DFT results

| Crystal | Space group | Method | Frequency of the softest zone-centre optic mode with a machine-learning interatomic potential (negative when imaginary) [cm⁻¹] | Highest Γ-point phonon frequency without LO-TO splitting (machine-learning potential) [cm⁻¹] | Minimum phonon frequency over cell-doubling q-points with a machine-learned interatomic potential (negative values denote imaginary frequencies) [cm⁻¹] | MLIP minimum phonon frequency ω_min (negative if imaginary, otherwise 0) [cm⁻¹] | MLIP maximum phonon frequency [cm⁻¹] | Average phonon frequency from a machine-learning interatomic potential [cm⁻¹] |
|---|---|---|---|---|---|---|---|---|
| Hf4BN3 | Pm-3m | a learned potential, harmonic, on a structure that the potential relaxed and DFT didn't | 151 | 637 | 88 | 0 | 703 | 342 |